Calculated properties

We ran r2SCAN on the point defect Ba_{Sr} in SrRu2BGe2 [No. 123] (1 out of 4) and found that its energy of substitution is 0.42 eV.
When the neutral point defect V_{Al} (site 5 of 5) in Ti3TaCoAl5 [No. 99] (40 atoms per supercell, pure elements as reference) is calculated with PET-MAD-S 1.6 (machine-learned potential), the ΔEf is 3.03 eV.
When TaWMo2 [P4/mmm] is calculated with r²SCAN+SOC, the DOS near EF (about ±0.4 eV) is 0.452 states/eV per atom.
We ran HSE06 on a neutral Rh vacancy in FeRh2Pt [P4/mmm] (32-atom cell, from the pure elements) (remark: doubtful: it includes the strain energy of another functional's geometry) and found that its ΔEf is 2.24 eV.